formula  symmetry  system  method  remark  result
α-gallium nitride  -  $\mathrm{Sc_{Ga}}$-$\mathrm{V_{Ga}}$ associate, charge -2, spin 1/2, about C1 symmetry, nucleus: Ga with 4 N at 1.95 Å, 3.49 Å from the atom with the most spin  HSE06 hybrid DFT  the isotropic part lacks core polarization  A$_{iso}$(⁶⁹Ga) -7.35 MHz; ⁶⁹Ga anisotropic hyperfine parameter b (A∥ = a + 2b) 0.47 MHz
reaction Mo((CH$_{3}$)$_{3}$CN)2(N(CH$_{3}$)$_{2}$)2* → Mo(CH$_{3}$C(CH$_{2}$)(CH$_{3}$)N)((CH$_{3}$)$_{3}$CN)(N(CH$_{3}$)$_{2}$)2* + H* on Mo(321) precovered with 16.2 B per nm²  -  simulation cell of 1.67 nm² in the surface plane  harmonic transition-state theory on rev-vdW-DF2  this method missed its lab check on clean surfaces' barriers; the barrier may be far too high, as the path may not begin at the reactant's lowest pose; may be too fast, as any rise to the separated fragments isn't counted  log10 of the reaction probability per gas-surface collision at 300 °C 0.0
the reaction WO2Cl2* → WOCl2* + O* on Si-terminated tetragonal WSi2(112) precovered with 18.5 W per nm²  -  1.24 nm² cell  rev-vdW-DF2  this method missed its lab check on clean surfaces' barriers; the barrier may be too high, as the path starts above the reactants' lowest state; the surface itself rearranges; the layer is metastable; only an estimate, as no saddle converged; further bonds break past the saddle  saddle-point energy with respect to the gaseous reactant -6.58 eV
O interstitial in low-density amorphous InGaZnO$_{4}$ (5.53 g/cm³)  -  at a site where it rests at charge 0 as a peroxide ion, with O bonded to Zn at 2.00 Å, Ga at 2.05 Å, In at 2.38 Å, and O bonded to Zn at 1.97 Å, Zn at 2.11 Å, Fermi level at the conduction band minimum, against ½O2  HSE06 hybrid DFT  a learned potential made the glass; not checked against measurements, and a related check on crystals missed; a single hole may be bound too weakly; one site in one model; includes a lasting rearrangement of the glass  E$_{form}$, charge state -1 -0.07 eV
SiO2 on 4H-SiC(11-20)  -  C atom (bonded to 3 C at 1.56 to 1.57 Å; 0.5 Å from the defect's centre; 6.5 Å into the 4H-SiC from the interface) at a Si vacancy (charge +1; spin moment 1 μB; 6.8 Å into the 4H-SiC from the interface) in a stack  r²SCAN ΔSCF on HSE06 geometries  atoms' shifts narrowly missed their lab check; one small model of the interface; the mean of any spin-split line; atoms move off their sites  C 1s binding energy shift with respect to the average in the interior of defect-free 4H-SiC 2.53 eV
BCl$_{3}$ on bare Ge(111)-(2×2) featuring adatoms and rest atoms  -  coverage 0.60 per nm², reacted: split into BCl2 (on Ge) and Cl (on Ge), 1 B-Cl bond opened  RPBE-D3//r²SCAN+rVV10  the same calculation in r2SCAN+rVV10 missed its lab check; other products may be lower  energy change on reactive adsorption of the gas-phase molecule (negative if exothermic) -0.89 eV
Ge$_{4}$Se$_{3}$S  P-1  $\mathrm{Re_{Ge}}$, chemically ordered alloy, 2i lattice site, coordination shell of 1 S and 2 Se with mean radius 2.53 Å  DD-RSH-CAM  -  PL FWHM (300 K, electron capture, initial charge 0) 0.25 eV
SiCl$_{2}$I$_{2}$* → SiCl$_{2}$I* + I* on Co/Si-terminated CoSi$_{2}$(110)  -  -  optB88-vdW//rev-vdW-DF2  not checked against measurements  ΔE of reaction with adsorbates at infinite separation -1.40 eV
bare anatase TiO2(101)  -  C atom (bonded to 3 H and Si; one of 3 alike) of intact adsorbed SiMe3(NMe2), coverage 0.86 per nm²  HSE06 ΔSCF on r²SCAN+rVV10 geometries  its lab check passed, but had no case like this  C 1s BE (vs. E$_{vac}$ of the adsorbate-free surface, one-point calibration to experiment) 289.88 eV
bare tetragonal SrTiO3(001), TiO2-ended  -  ordered monolayer of the amine C6H7N (R-NH2 → RNH2*, R = phenyl), surface density 3.3 molecules per nm², 1 in each cell  rev-vdW-DF2  -  mean number of surface anchoring bonds 1 per molecule; bond distance between the adsorbate N and the surface Ti 2.38 Å
PtAl$_{2}$ (platinum dialuminide)  Fm-3m  V_Al–B complex, B adjacent to 3 Pt and 3 Al  RPBE on rescaled r²SCAN geometries  not checked against measurements; the lowest interstitial has a host atom off its site, which may take a high barrier to reach; in the undisturbed crystal it would dissolve less, bind to vacancies much more strongly and perhaps move faster  binding energy of interstitial boron to the vacancy excluding ZPE (positive for attraction) 0.91 eV; zero-point-corrected vacancy binding energy E$_{bind}$ of interstitial B (ZPE from r2SCAN, positive when binding is favorable) 0.92 eV
a-HfO$_{2}$ on a-In$_{2}$O$_{3}$  -  O atom (bonded to 4 In at 2.10 to 2.17 Å; 3.0 Å from the defect's centre; 2.4 Å into the amorphous In2O3 from the interface) at an O vacancy with added N (charge -1; at the interface) in a stack  HSE06 ΔSCF  atoms' shifts narrowly missed their lab check; one small model of the interface  ΔBE(O 1s) vs. the interior mean of defect-free amorphous In$_{2}$O$_{3}$ -0.76 eV